DFT results

| Compound | Case | Functional | Remark | Result |
|---|---|---|---|---|
| gaseous Ru(OMe)2⁻ | quartet, anion of: dimethoxoruthenium | ωB97X-D3(BJ) | - | ruthenium–oxygen distance (centre to ligand) 1.963 Å; angle subtended at Ru by two O atoms 180 deg |
| gaseous RuOI2⁻ | doublet, anion of: diiodooxoruthenium | ωB97X-D3(BJ) | - | R_Ru–O 1.635 Å; ruthenium–iodine distance (centre to ligand) 2.583 Å; angle subtended at Ru by two I atoms 120 deg; I–Ru–O valence angle 120 deg |
| oxygen atom transfer between Ru(C6H6) and N2O to give RuO(C6H6) and N2 in the gas phase | - | ωB97X-D3(BJ) | - | distance between the newly bonded Ru and O atoms in the first product 1.71 Å; Mayer's bond order for the new ruthenium-oxygen bond in the first-listed product 1.83; Hirshfeld charge of Ru in the first product 0.35 e |
| gas-phase reaction RuCp2 + Si(OH)4 → Ru(OSi(OH)3)Cp + CpH | second reactant: a molecular model of a silanol, in a model with no Si-H; surface modeled: silica | ωB97X-D3(BJ) | the new group bends back onto the metal, which a surface may not allow | distance between the newly bonded Ru and O atoms in the first product 2.03 Å; Mayer's bond order for the new ruthenium-oxygen bond in the first-listed product 0.51; Hirshfeld charge of Ru in the first product 0.37 e |
| gaseous Ru(OAc)⁺ | triplet, cation of: (acetato)ruthenium | ωB97X-D3(BJ) | - | ruthenium–oxygen distance (centre to ligand) 1.967 Å; angle subtended at Ru by two O atoms 65 deg |
| gaseous Ru(OAc)2 | - | PBE0-D3(BJ) | - | Ru-O bond length (central atom to ligand) 2.070 Å; IAO charge on the central Ru 0.94 e; q(Ru) of the central atom from Bader analysis 1.19 e |
| gaseous RuO2F | name: fluorodioxoruthenium | ωB97X-D3(BJ) | - | ruthenium–oxygen distance (centre to ligand) 1.639 Å; R_Ru–F 1.845 Å; F–Ru–O valence angle 117 deg; angle subtended at Ru by two O atoms 125 deg |
| the gas-phase protolysis Ru(C2H5)Cp(CO)2 + CH3OH → Ru(CH3O)Cp(CO)2 + C2H6 | - | ωB97X-D3(BJ) | - | distance between the newly bonded Ru and O atoms in the first product 2.02 Å; Mayer's bond order for the new ruthenium-oxygen bond in the first-listed product 0.77; Hirshfeld charge of Ru in the first product 0.39 e; interatomic distance R(H-C) of the newly created bond in the second product 1.10 Å; Mayer bond order of the second product's new hydrogen–carbon bond 0.98 |